| Compound | Symmetry | Functional | Atomic volume [Å^3/atom] |
|---|---|---|---|
| NiCu2AuSn2 | I4mm | DFT (PBE) | 17.0 |